double perovskite Sr2CrSbO6 (#12) by PBEsol+DMFT at 600 K, paramagnetic -> largest equal-time local moment ⟨m_z²⟩^(1/2) from dynamical mean-field theory (DMFT) 3.06 Bohr magnetons, largest dynamically screened local magnetic moment along a single axis in the paramagnetic phase (DMFT) 2.9 Bohr magnetons, paramagnetic bandgap Eg calculated with DMFT 2.1 eV